First-principles data

Q: What does PBE+D3(BJ) give for monoclinic PtZrSe₄ [P2/m, no. 10] (at 6 GPa)?
A: The distance from Se to its farthest first-shell neighbor is 2.658 angstrom and the dilatation ΔV/V is -10.80 %.

Task: estimate the DFT (PBEsol) result for monoclinic VInSe₄ [P2₁/c, no. 14] (+0.5% uniaxial strain along [010]).
Answer: distance from Se to its farthest first-shell neighbor 2.913 angstrom and strain averaged over the two transverse directions -0.123 %

Task: estimate the DFT (PBE) result for orthorhombic Al₂SeS [Pmn2₁, no. 31] (+1% uniaxial strain along [001]).
Answer: distance from Se to its farthest first-shell neighbor 2.481 angstrom and strain averaged over the two transverse directions -0.461 %

Q: What does DFT (PBE) give for BaNiOSe [Cmcm] (+1% uniaxial strain along [100])?
A: The distance from Se to its farthest first-shell neighbor is 2.361 angstrom and the strain averaged over the two transverse directions is -0.310 %.

Q: What does DFT (PBE) give for trigonal Ge₃SSeTe [P3m1, no. 156] (-0.75% biaxial strain in the (11-20) plane) (remark: doubtful)?
A: The distance from Se to its farthest first-shell neighbor is 3.101 angstrom.